| Compound | Space group | Method | Result | experiment |
|---|---|---|---|---|
| GaO | P42/m | r²SCAN | density 4.29 g/cm³; energy above competing phases 39 meV/atom; cohesive energy 4.57 eV/atom | - |
| Ca$_{4}$PbTe$_{5}$ | R-3m | r2SCAN+rVV10 | bulk modulus 42 GPa | - |
| In6Te11Se4 | Cm | r2SCAN+rVV10 | formation energy -0.36 eV per atom | - |
| cubic NaWO$_{3}$ | - | r2SCAN, for the best-conducting or the mean polarisation | energy of the lowest plasmon for the best-conducting or the mean polarisation 2.58 eV | - |
| Al$_{2}$Sn$_{3}$F$_{12}$ | R3c | r²SCAN | magnetic moment 0.00 μB per atom | - |
| GeCl$_{3}$ | R-3c | r²SCAN | root-mean-square Fermi velocity 3.73 10⁵ m/s; plasma frequency along a 2.34 eV; plasma frequency along b 2.34 eV; plasma frequency along c 2.58 eV | - |
| α-Ca$_{3}$N$_{2}$ | - | r²SCAN | formation energy -0.95 eV per atom | formation enthalpy = -431 kJ/mol, or -0.893 eV/atom (298 K) |
| SmNiB4 | Cmmm | phonons alone in r2SCAN, at 300 K | mean free path of electrons at 300 K in r2SCAN 7.3 nm | - |